{"formula": "amorphous In-Ga-O with In:Ga = 1:5", "case": "In atom (bonded to 5 O; to 6 O without the defect; 2.52 Å from the defect) at an O vacancy (charge +2; the missing O was bonded to 1 In and 2 Ga; nearest metals Ga at 1.7 Å, Ga at 2.3 Å, In at 2.5 Å, Ga at 3.0 Å and Ga at 3.2 Å)", "xc": "DFT-r2SCAN", "remark": "not checked against measurements; a learned potential made the glass; without the cell's charged background, about 0.2 eV higher per unit of positive charge; with the core hole its sign may differ", "In 1s binding energy shift in the initial-state approximation, relative to the In mean in the pristine film [eV]": 0.53, "initial-state chemical shift of the In 1s XPS binding energy from the same atom's defect-free value [eV]": 0.36}
{"formula": "amorphous In-Zn oxide (In:Zn = 5:1)", "case": "In atom (bonded to 5 O; 2.57 Å from the defect) at an O vacancy holding two H (charge 0; as two H on metals; the missing O was bonded to 3 In; nearest metals In at 1.8 Å, In at 2.2 Å, In at 2.3 Å, In at 3.1 Å and In at 3.3 Å)", "xc": "DFT-r2SCAN", "remark": "not checked against measurements; a learned potential made the glass; includes a lasting rearrangement of the glass; with the core hole its sign may differ", "In 1s binding energy shift in the initial-state approximation, relative to the In mean in the pristine film [eV]": -0.19, "initial-state chemical shift of the In 1s XPS binding energy from the same atom's defect-free value [eV]": 0.03}
{"formula": "amorphous In-Ga-O with In:Ga = 3:1", "case": "In atom (bonded to 6 O; 3.90 Å from the defect) at interstitial H (charge -1; as a hydroxyl; nearest metals In at 2.6 Å, In at 2.6 Å, In at 2.9 Å, In at 3.2 Å and In at 3.5 Å)", "xc": "DFT-r2SCAN", "remark": "not checked against measurements; a learned potential made the glass; metals trap two of the electrons, and in HSE06 such forms are almost never as stable as charge +1; without the cell's charged background, about 0.2 eV higher per unit of positive charge; with the core hole its sign may differ", "In 1s binding energy shift in the initial-state approximation, relative to the In mean in the pristine film [eV]": -0.13, "initial-state chemical shift of the In 1s XPS binding energy from the same atom's defect-free value [eV]": 0.15}
{"formula": "amorphous InGaZnO_x (In/Ga/Zn molar ratio 3/1/1)", "case": "In atom (bonded to 6 O; to 5 O without the defect; 2.55 Å from the defect) at interstitial H (charge +1; as a hydroxyl; nearest metals In at 2.3 Å, In at 2.6 Å, In at 2.7 Å, In at 2.9 Å and In at 3.3 Å)", "xc": "DFT-r2SCAN", "remark": "not checked against measurements; a learned potential made the glass; includes a lasting rearrangement of the glass; without the cell's charged background, about 0.2 eV higher per unit of positive charge; with the core hole its sign may differ", "In 1s binding energy shift in the initial-state approximation, relative to the In mean in the pristine film [eV]": -0.60, "initial-state chemical shift of the In 1s XPS binding energy from the same atom's defect-free value [eV]": -0.17}
{"formula": "amorphous InGaZnO4 (cooled at 270 K/ps)", "case": "In atom (bonded to 5 O; to 6 O without the defect; 2.54 Å from the defect) at an O vacancy with one H 4.0 Å away (charge -1; as H on metal; the missing O was bonded to 2 In and 1 Ga; the metals nearest to the vacant site are Zn at 1.7 Å, In at 2.0 Å, In at 2.5 Å, Zn at 3.0 Å and Ga at 3.5 Å)", "xc": "DFT-r2SCAN", "remark": "not checked against measurements; a learned potential made the glass; it may ionize in a larger cell; metals trap two of the electrons, and in HSE06 such forms are almost never as stable as charge +1; without the cell's charged background, about 0.2 eV higher per unit of positive charge; with the core hole its sign may differ", "In 1s binding energy shift in the initial-state approximation, relative to the In mean in the pristine film [eV]": -0.36, "initial-state chemical shift of the In 1s XPS binding energy from the same atom's defect-free value [eV]": -0.43}
{"formula": "amorphous In-Ga-O with In:Ga = 2:1", "case": "In atom (with a share of the trapped electrons; neighbours O at 2.10, 2.17, 2.27 and 2.37 Å; nearest metal In at 2.97 Å; 1.59 Å from the defect) at an O vacancy with one H 4.1 Å away (charge -1; as H on metal; the missing O was bonded to 1 In and 2 Ga; the metals nearest to the vacant site are In at 1.6 Å, In at 1.6 Å, In at 2.9 Å, In at 3.2 Å and Ga at 3.5 Å)", "xc": "DFT-r2SCAN", "remark": "not checked against measurements; a learned potential made the glass; metals trap two of the electrons, and in HSE06 such forms are almost never as stable as charge +1; without the cell's charged background, about 0.2 eV higher per unit of positive charge; with the core hole its sign may differ", "In 1s binding energy shift in the initial-state approximation, relative to the In mean in the pristine film [eV]": 0.25, "initial-state chemical shift of the In 1s XPS binding energy from the same atom's defect-free value [eV]": -0.19}
{"formula": "amorphous InGaZnO_x (In/Ga/Zn molar ratio 2/1/1)", "case": "In atom (bonded to 6 O; 2.56 Å from the defect) at interstitial H (charge +1; as a hydroxyl; nearest metals Zn at 2.5 Å, In at 2.6 Å, Zn at 2.7 Å, Ga at 2.9 Å and Zn at 2.9 Å)", "xc": "DFT-r2SCAN", "remark": "not checked against measurements; a learned potential made the glass; includes a lasting rearrangement of the glass; without the cell's charged background, about 0.2 eV higher per unit of positive charge; with the core hole its sign may differ", "In 1s binding energy shift in the initial-state approximation, relative to the In mean in the pristine film [eV]": 0.14, "initial-state chemical shift of the In 1s XPS binding energy from the same atom's defect-free value [eV]": 0.05}
{"formula": "amorphous InGaZnO_x (In/Ga/Zn molar ratio 4/1/1)", "case": "In atom (bonded to 6 O; 3.29 Å from the defect) at an O vacancy with one H 4.1 Å away (charge -1; as H on metal; the missing O was bonded to 3 In and 1 Ga; the metals nearest to the vacant site are In at 1.6 Å, In at 1.7 Å, In at 2.5 Å, In at 3.3 Å and In at 3.4 Å)", "xc": "DFT-r2SCAN", "remark": "not checked against measurements; a learned potential made the glass; it may ionize in a larger cell; metals trap two of the electrons, and in HSE06 such forms are almost never as stable as charge +1; without the cell's charged background, about 0.2 eV higher per unit of positive charge; with the core hole its sign may differ", "In 1s binding energy shift in the initial-state approximation, relative to the In mean in the pristine film [eV]": 0.03, "initial-state chemical shift of the In 1s XPS binding energy from the same atom's defect-free value [eV]": -0.40}
{"formula": "amorphous InGaZnO_x (In/Ga/Zn molar ratio 3/2/1)", "case": "In atom (bonded to 5 O; 3.69 Å from the defect) at an O vacancy holding two H (charge +2; as one H on metal and a hydroxyl; the missing O was bonded to 3 In and 1 Ga; nearest metals In at 2.1 Å, In at 2.2 Å, Ga at 2.4 Å, In at 2.4 Å and Ga at 3.7 Å)", "xc": "DFT-r2SCAN", "remark": "not checked against measurements; a learned potential made the glass; without the cell's charged background, about 0.2 eV higher per unit of positive charge; with the core hole its sign may differ", "In 1s binding energy shift in the initial-state approximation, relative to the In mean in the pristine film [eV]": 0.38, "initial-state chemical shift of the In 1s XPS binding energy from the same atom's defect-free value [eV]": 0.12}
{"formula": "amorphous In-Ga-Zn oxide (In:Ga:Zn = 2:3:1)", "case": "In atom (bonded to 5 O; to 4 O without the defect; 2.59 Å from the defect) at interstitial H (charge +1; as a hydroxyl; nearest metals Ga at 2.5 Å, In at 2.6 Å, In at 2.6 Å, In at 2.8 Å and Zn at 3.2 Å)", "xc": "DFT-r2SCAN", "remark": "not checked against measurements; a learned potential made the glass; includes a lasting rearrangement of the glass; without the cell's charged background, about 0.2 eV higher per unit of positive charge; with the core hole its sign may differ", "In 1s binding energy shift in the initial-state approximation, relative to the In mean in the pristine film [eV]": 0.14, "initial-state chemical shift of the In 1s XPS binding energy from the same atom's defect-free value [eV]": 0.16}
{"formula": "amorphous In-Ga-Zn oxide (In:Ga:Zn = 1:1:2)", "case": "In atom (bonded to 6 O; 3.64 Å from the defect) at an O vacancy with one H 4.3 Å away (charge -1; as H on metal; the missing O was bonded to 2 In and 2 Zn; the metals nearest to the vacant site are In at 1.7 Å, Zn at 1.9 Å, Zn at 2.0 Å, Zn at 2.6 Å and Zn at 3.3 Å)", "xc": "DFT-r2SCAN", "remark": "not checked against measurements; a learned potential made the glass; it may ionize in a larger cell; metals trap two of the electrons, and in HSE06 such forms are almost never as stable as charge +1; includes a lasting rearrangement of the glass; without the cell's charged background, about 0.2 eV higher per unit of positive charge; with the core hole its sign may differ", "In 1s binding energy shift in the initial-state approximation, relative to the In mean in the pristine film [eV]": -0.07, "initial-state chemical shift of the In 1s XPS binding energy from the same atom's defect-free value [eV]": 0.10}
{"formula": "amorphous In2O3", "case": "In atom (bonded to 6 O; 3.85 Å from the defect) at an O vacancy with one H 3.3 Å away (charge -1; as H on metal; the missing O was bonded to 3 In; the metals nearest to the vacant site are In at 1.4 Å, In at 1.9 Å, In at 2.3 Å, In at 3.1 Å and In at 3.8 Å)", "xc": "DFT-r2SCAN", "remark": "not checked against measurements; a learned potential made the glass; metals trap two of the electrons, and in HSE06 such forms are almost never as stable as charge +1; without the cell's charged background, about 0.2 eV higher per unit of positive charge; with the core hole its sign may differ", "In 1s binding energy shift in the initial-state approximation, relative to the In mean in the pristine film [eV]": -0.12, "initial-state chemical shift of the In 1s XPS binding energy from the same atom's defect-free value [eV]": 0.06}
{"formula": "amorphous In-Zn-O with In:Zn = 2:1", "case": "In atom (bonded to 5 O; to 6 O without the defect; 3.41 Å from the defect) at an O vacancy holding one H (charge +1; as H on metal; the missing O was bonded to 3 In; nearest metals In at 2.1 Å, In at 2.2 Å, In at 2.5 Å, Zn at 3.1 Å and Zn at 3.1 Å)", "xc": "DFT-r2SCAN", "remark": "not checked against measurements; a learned potential made the glass; without the cell's charged background, about 0.2 eV higher per unit of positive charge; with the core hole its sign may differ", "In 1s binding energy shift in the initial-state approximation, relative to the In mean in the pristine film [eV]": 0.43, "initial-state chemical shift of the In 1s XPS binding energy from the same atom's defect-free value [eV]": 0.23}
{"formula": "amorphous In-Zn-O with In:Zn = 1:2", "case": "In atom (bonded to 6 O; 3.81 Å from the defect) at interstitial H (charge -1; as H on metal; nearest metals Zn at 1.7 Å, Zn at 2.0 Å, In at 2.0 Å, In at 2.8 Å and Zn at 3.3 Å)", "xc": "DFT-r2SCAN", "remark": "not checked against measurements; a learned potential made the glass; it may ionize in a larger cell; usually not the lowest form at this charge; without the cell's charged background, about 0.2 eV higher per unit of positive charge; with the core hole its sign may differ", "In 1s binding energy shift in the initial-state approximation, relative to the In mean in the pristine film [eV]": -0.89, "initial-state chemical shift of the In 1s XPS binding energy from the same atom's defect-free value [eV]": -0.19}
{"formula": "amorphous InGaZnO_x (In/Ga/Zn molar ratio 5/1/6)", "case": "In atom (with a share of the trapped electrons; neighbours O at 2.12, 2.15 and 2.20 Å; nearest metal Zn at 2.60 Å; 1.27 Å from the defect) at an O vacancy (charge 0; the missing O was bonded to 1 In and 2 Zn; nearest metals In at 1.3 Å, Zn at 1.7 Å, Zn at 2.7 Å, Zn at 2.8 Å and Zn at 3.2 Å)", "xc": "DFT-r2SCAN", "remark": "not checked against measurements; a learned potential made the glass; includes a lasting rearrangement of the glass; with the core hole its sign may differ", "In 1s binding energy shift in the initial-state approximation, relative to the In mean in the pristine film [eV]": 0.38, "initial-state chemical shift of the In 1s XPS binding energy from the same atom's defect-free value [eV]": 0.48}
{"formula": "amorphous In-Zn-O with In:Zn = 1:1", "case": "In atom (bonded to 5 O; to 6 O without the defect; 3.53 Å from the defect) at an O vacancy (charge +2; the missing O was bonded to 3 In and 1 Zn; nearest metals In at 2.0 Å, Zn at 2.2 Å, In at 2.4 Å, In at 2.5 Å and In at 3.5 Å)", "xc": "DFT-r2SCAN", "remark": "not checked against measurements; a learned potential made the glass; without the cell's charged background, about 0.2 eV higher per unit of positive charge; with the core hole its sign may differ", "In 1s binding energy shift in the initial-state approximation, relative to the In mean in the pristine film [eV]": 0.67, "initial-state chemical shift of the In 1s XPS binding energy from the same atom's defect-free value [eV]": -0.01}